DFT results

monoclinic Ag2In2SeS3 in #5 by r²SCAN -> magnetic moment per atom 0.00 μ_B/atom
triclinic PdVO3 in #2 by r²SCAN+U (remark: the magnetic order is undecided) -> magnetic moment per atom 0.20 μ_B/atom
ScSi in Pnma by r²SCAN -> magnetic moment per atom 0.00 μ_B/atom
Cs4KLiGa2F12 in R-3m by r²SCAN -> magnetic moment per atom 0.00 μ_B/atom
triclinic Bi2FeO6 in #2 by r²SCAN -> magnetic moment per atom 0.00 μ_B/atom
Zr6ZnO in P-1 by r²SCAN -> magnetic moment per atom 0.00 μ_B/atom
Ge2Te3 in P-31m by HSE06+D3 -> magnetic moment per atom 0.00 μ_B/atom
Pt2AuZn4 in R-3m by r²SCAN -> magnetic moment per atom 0.00 μ_B/atom
tetragonal MnGa2 in #123 by r²SCAN+rVV10 -> magnetic moment per atom 0.00 μ_B/atom
monoclinic Li2Cu5Zn5 in #12 by r²SCAN -> magnetic moment per atom 0.00 μ_B/atom
orthorhombic Ti7Sn3H2 in #65 by GGA-PBEsol -> magnetic moment per atom 0.00 μ_B/atom
rhombohedral Sc2Fe3Al in #166 by r²SCAN -> magnetic moment per atom 0.00 μ_B/atom
monoclinic Zr5S2 in #15 by r²SCAN -> magnetic moment per atom 0.00 μ_B/atom
cubic Zn4TeSe3 in #215 by r²SCAN -> magnetic moment per atom 0.00 μ_B/atom
tetragonal ScInS3 in #141 by r²SCAN+rVV10 -> magnetic moment per atom 0.00 μ_B/atom
HoRuSi2 in P21/m by r²SCAN (remark: 4f moments left out) -> magnetic moment per atom 0.00 μ_B/atom
rhombohedral MgSn2As2 in #166 by r²SCAN+rVV10 -> magnetic moment per atom 0.00 μ_B/atom
Na7Ti13O26 in P-1 by r²SCAN (remark: the magnetic order is undecided) -> magnetic moment per atom 0.15 μ_B/atom
tetragonal LiY3Te4 in #139 by GGA-PBEsol -> magnetic moment per atom 0.00 μ_B/atom
tetragonal HfAu in #129 by GGA-PBEsol -> magnetic moment per atom 0.00 μ_B/atom
rhombohedral La6TcO12 in #148 by r²SCAN (remark: the magnetic order is undecided) -> magnetic moment per atom 0.05 μ_B/atom
rhombohedral MgMnF6 in #148 by r²SCAN+U (remark: the magnetic order is undecided) -> magnetic moment per atom 0.38 μ_B/atom
monoclinic LiGaGe2O6 in #15 by r²SCAN+U -> magnetic moment per atom 0.00 μ_B/atom
cubic Ti6Ga2O in #225 by r²SCAN -> magnetic moment per atom 0.00 μ_B/atom
Ca5Cr2N7 in P-1 by r²SCAN -> magnetic moment per atom 0.00 μ_B/atom
monoclinic Ca2Au7Al3 in #10 by r²SCAN -> magnetic moment per atom 0.00 μ_B/atom
Li2BeSiO4 in Pc by HSE -> magnetic moment per atom 0.00 μ_B/atom
orthorhombic Ti3B4 in #71 by r²SCAN -> magnetic moment per atom 0.00 μ_B/atom
orthorhombic Rb2PtS2 in #71 by r²SCAN+rVV10 -> magnetic moment per atom 0.00 μ_B/atom
tetragonal Ca3ZnO4 in #123 by r²SCAN -> magnetic moment per atom 0.00 μ_B/atom
tetragonal YFe2Ge2 in #139 by revTPSS -> magnetic moment per atom 0.00 μ_B/atom
monoclinic Ca3Pt7Si4 in #12 by r²SCAN -> magnetic moment per atom 0.00 μ_B/atom